{"compound": "amorphous InGaZnO4 of low density (5.24 g/cm³)", "system": "O atom (bonded to 3 In and 1 Zn; 3.48 Å from the defect) at interstitial H (charge -1; as a hydroxyl; nearest metals Zn at 2.4 Å, Ga at 2.6 Å, In at 2.6 Å, In at 2.7 Å and Ga at 2.9 Å)", "method": "r2SCAN", "remark": "such values missed their lab check; a learned potential made the glass; metals trap two of the electrons, and in HSE06 such forms are almost never as stable as charge +1", "¹⁷O C_Q [MHz]": 3.73, "quadrupole asymmetry parameter η": 0.25}